r2SCAN+rVV10 predicts that bis(ethylcyclopentadienyl)ruthenium adsorbed on a full inhibitor layer of hexamethyldisilazane (bound by SiMe3(NHSiMe3) → Si2C6H18N* + ½ H2; 1.7 per nm²) on bare TiN(100) (1.78 nm² cell) (remark: its electronic state is in doubt) has a closest approach of the molecule's H to any surface Ti atom of 2.71 Å, a vertical position of the precursor's Ru atom relative to the topmost non-hydrogen atom of the unperturbed layer, positive above of 1.7 Å and a net QTAIM (Bader) charge of the adsorbed species of -0.01 e.